First-principles data

## Ti$_{12}$Cu$_3$Ni (space group I4/mmm, no. 139)
DFT-PBEsol results
formation energy per atom: -0.10 eV per atom